Computed values

When HfMo2S8 (C2/m, no. 12) is calculated with r2SCAN-L, the theoretical band gap is 0.0 eV.

We ran HSE06 hybrid DFT on BaYCuTe3 (Cmcm, no. 63) and found that its theoretical band gap is 1.2 eV.

We ran HSE06 hybrid DFT on B6P5As (Cm) and found that its theoretical band gap is 1.9 eV.

When rock salt TlCl (Fm-3m, no. 225) (biaxial ε∥ = +2%, (110) plane) is calculated with DD-r2SCANH, the theoretical band gap is 3.6 eV. Experiment gives unstrained TlCl (cubic, Pm-3m) a band gap of 3.2 eV.

When RbIBr (Cm, no. 8) (lattice parameters set to CsIBr values) is calculated with GGA-PBEsol, the theoretical band gap is 1.5 eV.

We ran HSE06 hybrid DFT on MgGe2O5 (Cmcm, no. 63) and found that its theoretical band gap is 4.4 eV.

When A15 V3Au (uniaxially strained by +1% along [001]) is calculated with WC, the theoretical band gap is 0.0 eV. Measurements on unstrained V3Au (A15, Pm-3n) find a band gap of 0 eV (a metal, no gap).

When BaTiO3 (I4/m, no. 87) is calculated with r2SCAN meta-GGA, the theoretical band gap is 2.9 eV. As measured, BaTiO3 (tetragonal, P4mm) has a band gap of 3.2 eV.

We ran GW (G0W0 from r2SCAN) on CS2 (P42/mnm, no. 136) (at 4 gigapascals) and found that its theoretical band gap is 4.1 eV.

We ran HSE06 hybrid DFT on a two-dimensional crystal of CrPS4 and found that its theoretical band gap is 2.1 eV.

We ran r2SCANh on Sr2CrTaO6 (I4/m) (remark: not the ground state) and found that its theoretical band gap is 3.4 eV.

We ran r2SCAN+rVV10 on Mo5SSe4Te5 (P3m1, no. 156) and found that its theoretical band gap is 0.0 eV.

We ran HSE06 hybrid DFT on TlPb2F5 (I4/mmm, no. 139) and found that its theoretical band gap is 4.7 eV.

We ran r2SCAN meta-GGA on Sc5PdAl4 (P4/mmm, no. 123) and found that its theoretical band gap is 0.0 eV.

We ran GGA-PBEsol on PbMgSn3Se2Te3 (Amm2, no. 38) (biaxial ε∥ = +0.5%, (001) plane) (remark: doubtful: the gap is so narrow that the bands may be crossed or inverted) and found that its theoretical band gap is 0.0 eV.

When CuSbAs2 (I-42d, no. 122) (biaxial ε∥ = -1.5%, (001) plane) is calculated with GGA-PBEsol, the theoretical band gap is 0.0 eV.